Simulation summary

Ni3PdZn4 (P4/mmm) | r2SCAN | mean atomic volume 12.2 Å^3/atom
LaYO3 (R-3) | HSE06 | calculated electronic band gap 5.52 eV
half-Heusler LiCdAs (F-43m) | r2SCAN | E_f -0.59 eV per atom
TlAlO3 (P6_3/mmc) | HSE06 | calculated electronic band gap 2.31 eV
Rh13Ag3In14 (P4/mmm) | r2SCAN | magnetization M 0.00 Bohr magnetons per atom
Al2CS (P-3m1) | HSE06 | mean atomic volume 16.6 Å^3/atom
SrMg3Ag2 (P6/mmm) | r2SCAN | hyperbolic bandwidth 0.00 eV | CIELAB chroma C*ab 5 | CIELAB lightness 90 | redness (a*) -1 | CIE b* 5 | lowest principal plasma energy 5.24 eV
AlCl3 (01-12) surface (R-3c) | r2SCAN | specific surface energy 0.13 J m-2
HfCu4Si2 (210) surface (P4_2/mnm) | r2SCAN | specific surface energy 1.85 J m-2
Na6LaSb3 (R-3m), temperature: 900, bands: hse06, doping: 19 | Boltzmann transport at a constant relaxation time (r²SCAN's bands fitted to HSE06's, with spin-orbit coupling) | thermoelectric power from the band structure alone for 10¹⁹ electrons/cm³ at 900 K -487 μV K⁻¹ | conductivity mass of electrons (n = 10¹⁹ cm⁻³, T = 900 K) 0.64 m_0 | complexity factor at 900 K under 10¹⁹ cm⁻³ electron doping 3.7 | doping-optimized n-type power factor at 900 K for a 10 fs scattering time 55.0 μW/(cm K²) | maximum n-type power factor along the best axis at 900 K (τ = 10 fs) 79.7 μW/(cm K²) | n-type power factor anisotropy at 900 K (best-axis peak over worst-axis value at the same doping) 11.9
LiLaYAuO6 (P2_1) | r2SCAN | bulk modulus K 119 GPa
RhBe8Ga (R-3m) | r2SCAN | shear modulus μ 96 GPa | Young's modulus E 236 GPa
HfZrC2 (R-3m), spin-orbit: if heavy | the bands' velocities (r²SCAN, with PBEsol's spin-orbit correction) | r2SCAN plasma frequency 3.29 eV
Ca2NiTiO5 (P21/m) | r²SCAN+rVV10 | E_f -2.88 eV per atom
ScWB4 (P2/m) | r2SCAN | magnetization M 0.00 Bohr magnetons per atom
MgGa2Te4 (Pc) | r²SCAN+rVV10 | bulk modulus K 31 GPa